Calculated properties

Compound; System; Functional; Remark; Result
amorphous Ta₂O₅ with 4.7 OH groups/nm²; "Ta atom (in C12H29N3Ta; bonded to 3 N, and to 2 O of the surface) of the adsorbed product of the step O-H* + Ta(NtBu)(NEt2)3 → O-Ta(NtBu)(NEt2)2* + HNEt2, areal coverage of 0.79 per square nanometer"; HSE06 ΔSCF on r²SCAN+rVV10 geometries; "not checked against measurements; one small patch, and a learned potential made the glass; the surface is metastable, as it has a lower form; the product may have lower forms; less sure for a transition metal in a compound"; core-level Ta 4f7/2 binding-energy shift (relative to Ta bonded to 4 N in gaseous Ta(NtBu)(NEt2)3) -0.48 eV
distorted cubic TaN(100) without adsorbates; "surface Ta atom (bonded to 5 N and H, and to C of the adsorbate; 0.6 Å below the adsorbate-free surface's top heavy atom) beside intact adsorbed AlMe2(OiPr), areal coverage of 0.65 per square nanometer"; r²SCAN ΔSCF on r²SCAN+rVV10 geometries; "its lab check passed, but had no case like this; the thin slab distorts; the surface is metastable, as it has a lower form; the slab is probably too thin, so it may be 0.4 eV off"; "EB(Ta 4f7/2) − EB(substrate Ta 4f7/2) -0.15 eV; initial-state contribution to the Ta 4f7/2 core-level shift relative to the substrate peak -0.24 eV; core-hole screening contribution to the Ta 4f7/2 BE shift relative to the substrate signal 0.09 eV"